Simulation summary

According to PBEsol ΔSCF on r2SCAN+rVV10 geometries, a Ti atom (bonded to 4 N, and to 2 Si of the surface) of intact adsorbed Ti(NMe2)4 on clean Si(100)-p(2×2) with buckled dimers (surface coverage 0.85 nm⁻²) (remark: not checked against measurements; partly dissociated, with a bond stretched by over 18%; less sure, as electrons probably drifted into a level that the hole pulls down; less sure for a transition metal in a compound) has a core-level Ti 2p3/2 binding-energy shift (relative to Ti bonded to 4 N in gaseous Ti(NMe2)4) of 0.02 eV.